First-principles data

Task: estimate the vdW-DF3-opt2 result for Ca2PbI6 (P-31m, #162).
Answer: ΔEf -1.6 eV atom⁻¹

Task: estimate the PBEsol result for AuCuS (Cmcm, #63).
Answer: ΔEf -0.1 eV atom⁻¹

Q: What does revTPSS give for Ba2MgSeO6 (Fm-3m, #225) ((001) plane strained biaxially by +2.4%)?
A: The onset energy of strong light absorption (abs. coeff. 10/μm) is 5.428 eV, the reflectivity R(λ = 589 nm) is 14.46 %, the real part of the complex refractive index at 589 nm is 2.200, the Im(ñ) at 589 nm is 0.220, the real part of the complex refractive index at 193 nm is 2.398 and the Im(ñ) at 193 nm is 0.409.

Q: What does OFR2 give for MnNi6Zn (P-6m2, #187) (-3.6% strain applied along the [1-100] axis)?
A: The electronic DOS in a window of about ±0.2 eV centered on the Fermi energy is 0.853 states/eV per atom, the spin polarization near the Fermi level is -44.66 % and the maximum atom-resolved spin moment is 3.355 Bohr magnetons.

Q: What does r2SCAN give for V6Ga2C (I4/mmm, #139) ((100) plane strained biaxially by +0.75%) (remark: doubtful: the cells may differ in a second way, such as a distortion that only some of them made, so their differences needn't come from the stated change)?
A: The (100) out-of-plane strain is -1.711 %.

Q: What does r2SCAN give for antifluorite Mg2Ge (Fm-3m)?
A: The V/N is 21 Å3/atom.

Task: estimate the WC result for Cu5S (C2/m, #12).
Answer: calculated E_gap 0.0 eV

Q: What does r2SCAN give for monoclinic AlNbO4 (C2/m, #12) (-1.6% strain applied along the [010] axis)?
A: The distance from aluminum to the furthest atom in its first coordination sphere is 1.976 Å and the average lateral strain is 0.442 %.

Task: estimate the LDA result for RuFe2AlC (P4/mmm) (spins up-up-down).
Answer: electronic DOS in a window of about ±0.4 eV centered on the Fermi energy 0.940 states/eV per atom, spin polarization near the Fermi level -10.57 % and maximum atom-resolved spin moment 0.941 Bohr magnetons

Task: estimate the r2SCAN result for Mg2VO3 (P-3m1) (remark: doubtful: a missing or small moment may come from starting with too little spin, or none).
Answer: a-axis lattice constant 2.874 Å, c lattice constant 7.577 Å, ρ 4.521 g/cc and mean nearest-neighbour distance 2.064 Å

Q: What does r2SCAN give for Li2MoF6 (P312)?
A: The electronic DOS in a window of about ±0.2 eV centered on the Fermi energy is 0.861 states/eV per atom, the spin polarization near the Fermi level is 100 % and the maximum atom-resolved spin moment is 1.746 Bohr magnetons.

Task: estimate the WC result for CaBi2NbO6 (R3, #146) (remark: doubtful: it includes the strain energy of another functional's geometry).
Answer: ΔEf -2.0 eV atom⁻¹